Crystal, Space group, System, Method, Remark, Result
Pd12InSb3, No. 123, "cadmium replacing antimony (Cd_Sb) (site 1 of 2), 1 in 6", PBEsol, -, density of electronic states g(E) within roughly 0.4 eV on either side of the Fermi level 0.360 states/eV per atom
TeAsCl, No. 156, "2D sheet, 1 layer", LDA+SOC, doubtful: it includes the strain energy of another functional's geometry, enthalpy of formation -0.34 eV atom⁻¹
Pt2Pd7, No. 189, -, EAM (force field), -, softest optical mode frequency at q = 0 (negative if unstable) 34.90 cm-1
VP4, C2/m, "(001) surface, 9.8 Å film", LDA, -, density of electronic states g(E) within roughly 0.2 eV on either side of the Fermi level 0.440 states/eV per atom
Rb5CuBiSb, No. 160, -, HSE06, -, crystal density 4.098 g/cm^3; average nearest-neighbor distance 3.301 Å; lattice parameter along the a axis 6.269 Å; cell length c 29.35 Å; mean nearest-neighbour distance of Sb 2.503 Å; mean nearest-neighbour distance of Bi 2.596 Å
Hf3Ge2, No. 127, "ruthenium replacing hafnium (Ru_Hf) (6-fold site), 1 in 18", OFR2, doubtful: it includes the strain energy of another functional's geometry, energy of substitution 1.60 eV
TiNi4P2, P42/mnm, -, PET-OMat-S (machine-learned potential), -, V/N 11.7 A^3/atom
HfTi4C2N3, No. 160, "phosphorus replacing carbon (P_C) (next to 6 Ti), 1 in 8", PBEsol, -, density of electronic states g(E) within roughly 0.4 eV on either side of the Fermi level 0.336 states/eV per atom
PtTe2, No. 164, "niobium replacing platinum (Nb_Pt), 5.56% Nb", PBEsol, -, density of electronic states g(E) within roughly 0.4 eV on either side of the Fermi level 0.428 states/eV per atom
Zr3S2Te4, P3m1, -, rVV10, -, enthalpy of formation -1.12 eV atom⁻¹
Ge4SSe2Te, No. 6, "2D sheet, 1 layer", rVV10, -, E_vac − E_CBM 3.56 eV
Ir3ZnGa2, No. 123, "cadmium replacing zinc (Cd_Zn), 1 in 4", PBEsol, -, density of electronic states g(E) within roughly 0.4 eV on either side of the Fermi level 0.214 states/eV per atom
Y8SbB18, No. 160, middle pair, PET-OMat-S (machine-learned potential), -, pairwise interaction energy ΔE_int (positive = repulsive) 0.336 eV
(010) Ti2TaMo6 surface, No. 12, 19.8 Å film, PBEsol, -, density of electronic states g(E) within roughly 0.2 eV on either side of the Fermi level 0.904 states/eV per atom
InGa2Al3P6, No. 146, -, vdW-DF2, doubtful: it includes the strain energy of another functional's geometry, enthalpy of formation -0.55 eV atom⁻¹
(110) Sc2NiIn2Sn4 surface, No. 65, 12.4 Å film, r2SCAN+rVV10, -, density of electronic states g(E) within roughly 0.2 eV on either side of the Fermi level 0.469 states/eV per atom